Simulation summary

| Crystal | System | Functional | Remark | +2/0 CTL referenced to the VBM of amorphous InGaZnO4 [eV] |
|---|---|---|---|---|
| near-interfacial V_O in an amorphous Al2O3/InGaZnO4 bilayer, both layers amorphous | site in the amorphous InGaZnO4 film, 6.4 Å off interface 1, bonds to 2 indium and 2 zinc | HISS | one site in one model; the glass itself may hold the carrier; the defect moves or rebonds away from this site; not converged with the cell's size; a lower structure may be missing; the same calculation in HSE06 missed its lab check | 3.55 |